PET-MAD-S 1.6 (machine-learned potential) predicts that ZrTi₂Te₄ (C2/m, #12) has a Hill shear modulus of 30.66 GPa, a Young's modulus (Voigt–Reuss–Hill average) of 76.88 GPa, a Poisson's ratio (Voigt–Reuss–Hill average) of 0.254, a longitudinal sound speed in the polycrystalline material of 3.825 km/s, a polycrystalline shear wave velocity of 2.198 km/s and an elastic Debye temperature θ_D of 245.1 K.
PET-OMAD-S+D3(BJ) (machine-learned potential) predicts that Hf3Zr3S2Se10 (Cm) has a Hill shear modulus of 32.38 GPa, a Young's modulus (Voigt–Reuss–Hill average) of 77.98 GPa, a maximum zone-centre vibrational frequency of the computational cell of 302.5 cm^-1 and a Poisson's ratio (Voigt–Reuss–Hill average) of 0.204.
PET-MAD-S 1.6 (machine-learned potential) predicts that Ca₂Mg₃InZn₈ (P4̄m2, #115) has a Hill shear modulus of 24.37 GPa, a Young's modulus (Voigt–Reuss–Hill average) of 63.34 GPa, a maximum zone-centre vibrational frequency of the computational cell of 371.2 cm^-1, an alloy formation enthalpy from the I4/mmm parent compounds CaMg₂Zn₄ and CaIn₂Zn₄ of -29.21 meV/atom, a Poisson's ratio (Voigt–Reuss–Hill average) of 0.300 and a longitudinal sound speed in the polycrystalline material of 4.149 km/s.
MACE-MPA-0 (machine-learned potential) gives Mn2FeCo (I4/mmm) a Hill shear modulus of 95.15 GPa, a Young's modulus (Voigt–Reuss–Hill average) of 218.3 GPa, an elastic stiffness c11 of 154.0 GPa, an elastic stiffness c12 of 52.98 GPa, an elastic stiffness c13 of 81.77 GPa and an elastic stiffness c33 of 212.7 GPa.
SevenNet-l3i5 (machine-learned potential) gives Na₂MgIrO₄ (P2/m, #10) a Hill shear modulus of 52.42 GPa, a Young's modulus (Voigt–Reuss–Hill average) of 134.3 GPa and a Poisson's ratio (Voigt–Reuss–Hill average) of 0.281.
MACE-MPA-0 (machine-learned potential) predicts that V₆Ir₃Rh (Amm2, #38) has a Hill shear modulus of 69.12 GPa, a Young's modulus (Voigt–Reuss–Hill average) of 186.3 GPa, a maximum zone-centre vibrational frequency of the computational cell of 269.2 cm^-1, an alloy formation enthalpy from the I4/mmm parent compounds V₃Rh₂ and V₃Ir₂ of -4.431 meV/atom, a Poisson's ratio (Voigt–Reuss–Hill average) of 0.348 and a longitudinal sound speed in the polycrystalline material of 4.949 km/s.
SevenNet-l3i5 (machine-learned potential) gives La₂Ir₂RuNi (C2/m, #12) a Hill shear modulus of 30.52 GPa, a Young's modulus (Voigt–Reuss–Hill average) of 85.46 GPa, a maximum zone-centre vibrational frequency of the computational cell of 195.4 cm^-1, an alloy formation enthalpy from the R3̄m parent compounds La₂Ru₃Ni and La₂Ir₃Ni of 0.942 meV/atom, a Poisson's ratio (Voigt–Reuss–Hill average) of 0.400 and a longitudinal sound speed in the polycrystalline material of 3.885 km/s.
DFT-r2SCAN predicts that TlAsTe₂ (R3̄m, #166) has a Hill shear modulus of 22.12 GPa, a Young's modulus (Voigt–Reuss–Hill average) of 55.23 GPa, an elastic stiffness c11 of 75.80 GPa, an elastic stiffness c12 of 17.12 GPa, an elastic stiffness c13 of 25.79 GPa and an elastic stiffness c33 of 45.74 GPa.
PET-OMat-S (machine-learned potential) predicts that Cs₂LiDyBr₆ (P4/mmm, #123) has a Hill shear modulus of 8.94 GPa, a Young's modulus (Voigt–Reuss–Hill average) of 22.43 GPa, an elastic stiffness c11 of 24.06 GPa, an elastic stiffness c12 of 6.53 GPa, an elastic stiffness c13 of 9.96 GPa and an elastic stiffness c33 of 42.68 GPa.
PET-MAD-S 1.6 (machine-learned potential) gives Sn3Ge4 (C2/m) a Hill shear modulus of 25.70 GPa, a Young's modulus (Voigt–Reuss–Hill average) of 65.90 GPa, a Poisson's ratio (Voigt–Reuss–Hill average) of 0.282, a calculated Vickers hardness (empirical relation) of 3.880 GPa, a longitudinal sound speed in the polycrystalline material of 3.943 km/s and a polycrystalline shear wave velocity of 2.172 km/s.
PET-MAD-S 1.6 (machine-learned potential) predicts that Al₅P₂As₃ (C2, #5) has a Hill shear modulus of 43.07 GPa, a Young's modulus (Voigt–Reuss–Hill average) of 107.7 GPa, a Poisson's ratio (Voigt–Reuss–Hill average) of 0.250, a calculated Vickers hardness (empirical relation) of 6.504 GPa, a longitudinal sound speed in the polycrystalline material of 6.362 km/s and a polycrystalline shear wave velocity of 3.674 km/s.
Stillinger-Weber (force field) gives Zn₃CdSSeTe₂ (Amm2, #38) a Hill shear modulus of 29.90 GPa, a Young's modulus (Voigt–Reuss–Hill average) of 78.13 GPa, a maximum zone-centre vibrational frequency of the computational cell of 409.6 cm^-1, an alloy formation enthalpy from the Amm2 parent compounds Cd₄SSeTe₂ and Zn₄SSeTe₂ of 9.152 meV/atom, a Poisson's ratio (Voigt–Reuss–Hill average) of 0.307 and a longitudinal sound speed in the polycrystalline material of 4.469 km/s.
PET-OMAD-S (machine-learned potential) gives SrCa₈Bi₆ (R3̄, #148) a Hill shear modulus of 13.41 GPa, a Young's modulus (Voigt–Reuss–Hill average) of 34.71 GPa, an elastic stiffness c11 of 59.08 GPa, an elastic stiffness c12 of 21.71 GPa, an elastic stiffness c13 of 26.31 GPa and an elastic stiffness c33 of 24.29 GPa.
PET-OMAD-S (machine-learned potential) gives Lu5ScAl2N (I4mm) a Hill shear modulus of 39.63 GPa, a Young's modulus (Voigt–Reuss–Hill average) of 100.6 GPa, a maximum zone-centre vibrational frequency of the computational cell of 433.2 cm^-1, an alloy formation enthalpy from the Fm3̄m parent compounds Sc₆Al₂N and Lu₆Al₂N of 16.42 meV/atom, a Poisson's ratio (Voigt–Reuss–Hill average) of 0.269 and a longitudinal sound speed in the polycrystalline material of 3.822 km/s.
SevenNet-0 (machine-learned potential) gives Mg₂Cu₄SiGeS₆Se₂ (Cm, #8) a Hill shear modulus of 20.50 GPa, a Young's modulus (Voigt–Reuss–Hill average) of 55.78 GPa, a maximum zone-centre vibrational frequency of the computational cell of 445.4 cm^-1, an alloy formation enthalpy from the Cm parent compounds MgCu₂SiS₃Se and MgCu₂GeS₃Se of 0.857 meV/atom, a Poisson's ratio (Voigt–Reuss–Hill average) of 0.361 and a longitudinal sound speed in the polycrystalline material of 4.920 km/s.
DFT-PBEsol gives K2SCl6 (C2/m) a Hill shear modulus of 8.85 GPa, a Young's modulus (Voigt–Reuss–Hill average) of 22.46 GPa, a Poisson's ratio (Voigt–Reuss–Hill average) of 0.269, a longitudinal sound speed in the polycrystalline material of 3.423 km/s and a polycrystalline shear wave velocity of 1.923 km/s.
EAM (force field) predicts that Co₇Cu₂Ag (Amm2, #38) has a Hill shear modulus of 50.08 GPa, a Young's modulus (Voigt–Reuss–Hill average) of 135.6 GPa, a maximum zone-centre vibrational frequency of the computational cell of 296.0 cm^-1, an alloy formation enthalpy from the Amm2 parent compounds Co₇Ag₃ and Co₇Cu₃ of 4.936 meV/atom, a Poisson's ratio (Voigt–Reuss–Hill average) of 0.354 and a longitudinal sound speed in the polycrystalline material of 4.963 km/s.
DFT-PBEsol gives Ag₂ZrCl₆ (R3̄, #148) a Hill shear modulus of 6.13 GPa, a Young's modulus (Voigt–Reuss–Hill average) of 16.17 GPa, an elastic stiffness c11 of 20.37 GPa, an elastic stiffness c12 of 11.19 GPa and an elastic stiffness c13 of 10.27 GPa.
PET-OMAD-S (machine-learned potential) gives ScPt2Ge (Cmcm) a Hill shear modulus of 67.26 GPa, a Young's modulus (Voigt–Reuss–Hill average) of 177.9 GPa, a maximum zone-centre vibrational frequency of the computational cell of 282.5 cm^-1, a Poisson's ratio (Voigt–Reuss–Hill average) of 0.322, a longitudinal sound speed in the polycrystalline material of 4.456 km/s and a polycrystalline shear wave velocity of 2.282 km/s.
PET-OMat-S (machine-learned potential) gives Ir₂Ni₃Pt₉Ag₂ (I4/mmm, #139) a Hill shear modulus of 72.52 GPa, a Young's modulus (Voigt–Reuss–Hill average) of 195.1 GPa, a maximum zone-centre vibrational frequency of the computational cell of 210.2 cm^-1, an alloy formation enthalpy from the P4/mmm parent compounds IrNi₆Ag and IrPt₆Ag of -40.65 meV/atom, a Poisson's ratio (Voigt–Reuss–Hill average) of 0.345 and a longitudinal sound speed in the polycrystalline material of 4.161 km/s.
PET-OMAD-S (machine-learned potential) gives TaAu₂Cu (P4mm, #99) a Hill shear modulus of 40.29 GPa, a Young's modulus (Voigt–Reuss–Hill average) of 112.2 GPa, an elastic stiffness c11 of 207.1 GPa, an elastic stiffness c12 of 157.5 GPa, an elastic stiffness c13 of 155.9 GPa and an elastic stiffness c33 of 202.9 GPa.
MACE-MPA-0+D3(BJ) (machine-learned potential) predicts that KInO₂ (P6₃/mmc, #194) has a Hill shear modulus of 46.35 GPa, a Young's modulus (Voigt–Reuss–Hill average) of 117.9 GPa, an elastic stiffness c11 of 172.9 GPa, an elastic stiffness c12 of 66.94 GPa, an elastic stiffness c13 of 39.57 GPa and an elastic stiffness c33 of 145.9 GPa.
PET-OMAD-S (machine-learned potential) gives Ag₄Hf₂S₄TeSe (Cm, #8) a Hill shear modulus of 16.10 GPa, a Young's modulus (Voigt–Reuss–Hill average) of 42.19 GPa, a maximum zone-centre vibrational frequency of the computational cell of 336.5 cm^-1, an alloy formation enthalpy from the C2/m parent compounds Ag₂HfS₂Se and Ag₂HfS₂Te of 8.541 meV/atom, a Poisson's ratio (Voigt–Reuss–Hill average) of 0.310 and a longitudinal sound speed in the polycrystalline material of 2.958 km/s.
EAM (force field) gives Pd₄Ni₅ (I4/mmm, #139) a Hill shear modulus of 48.61 GPa, a Young's modulus (Voigt–Reuss–Hill average) of 131.8 GPa, an elastic stiffness c11 of 236.8 GPa, an elastic stiffness c12 of 84.28 GPa, an elastic stiffness c13 of 133.4 GPa and an elastic stiffness c33 of 190.0 GPa.
DFT-PBEsol gives Ca₂Zr₃O₈ (C2/m, #12) a Hill shear modulus of 50.15 GPa, a Young's modulus (Voigt–Reuss–Hill average) of 132.4 GPa, a Poisson's ratio (Voigt–Reuss–Hill average) of 0.320, a longitudinal sound speed in the polycrystalline material of 6.581 km/s and a polycrystalline shear wave velocity of 3.384 km/s.
PET-MAD-S 1.6 (machine-learned potential) predicts that Ga₄AlIn₃As₆Sb₂ (Cm, #8) has a Hill shear modulus of 31.12 GPa, a Young's modulus (Voigt–Reuss–Hill average) of 78.79 GPa, a maximum zone-centre vibrational frequency of the computational cell of 324.1 cm^-1, an alloy formation enthalpy from the Cmm2 parent compounds Ga₂Al₂As₃Sb and Ga₂In₂As₃Sb of 6.142 meV/atom, a Poisson's ratio (Voigt–Reuss–Hill average) of 0.266 and a calculated Vickers hardness (empirical relation) of 4.700 GPa.
PET-MAD-S 1.6 (machine-learned potential) gives AgCu3Al3 (R3m) a Hill shear modulus of 45.89 GPa, a Young's modulus (Voigt–Reuss–Hill average) of 120.0 GPa, an elastic stiffness c11 of 167.7 GPa, an elastic stiffness c12 of 76.02 GPa, an elastic stiffness c13 of 69.06 GPa and an elastic stiffness c33 of 173.8 GPa.
MACE-MPA-0 (machine-learned potential) predicts that Y₂Hf₂Ir₃ (R3̄m, #166) has a Hill shear modulus of 43.23 GPa, a Young's modulus (Voigt–Reuss–Hill average) of 112.2 GPa, an elastic stiffness c11 of 197.1 GPa, an elastic stiffness c12 of 85.85 GPa, an elastic stiffness c13 of 75.12 GPa and an elastic stiffness c33 of 80.15 GPa.
DFT-PBEsol gives LaHfSbO6 (P312) a Hill shear modulus of 55.35 GPa, a Young's modulus (Voigt–Reuss–Hill average) of 146.4 GPa, an elastic stiffness c11 of 256.3 GPa, an elastic stiffness c12 of 129.4 GPa and an elastic stiffness c13 of 95.99 GPa.
MACE-MPA-0 (machine-learned potential) predicts that Ta₄CoIr₃Ge₄ (R3m, #160) has a Hill shear modulus of 49.30 GPa, a Young's modulus (Voigt–Reuss–Hill average) of 134.0 GPa, a maximum zone-centre vibrational frequency of the computational cell of 195.1 cm^-1, an alloy formation enthalpy from the P4̄3m parent compounds TaCoGe and TaIrGe of 17.83 meV/atom, a Poisson's ratio (Voigt–Reuss–Hill average) of 0.359 and a longitudinal sound speed in the polycrystalline material of 4.225 km/s.
SevenNet-l3i5 (machine-learned potential) gives Cs₃F₂Cl (P3̄m1, #164) a Hill shear modulus of 7.02 GPa, a Young's modulus (Voigt–Reuss–Hill average) of 17.96 GPa, an elastic stiffness c11 of 20.51 GPa, an elastic stiffness c12 of 9.30 GPa, an elastic stiffness c13 of 9.57 GPa and an elastic stiffness c33 of 24.75 GPa.
MEAM (force field) predicts that FeCo₄Ni₂ (R3m, #160) has a Hill shear modulus of 90.96 GPa, a Young's modulus (Voigt–Reuss–Hill average) of 239.9 GPa, an elastic stiffness c11 of 333.9 GPa, an elastic stiffness c12 of 146.0 GPa, an elastic stiffness c13 of 164.8 GPa and an elastic stiffness c33 of 370.7 GPa.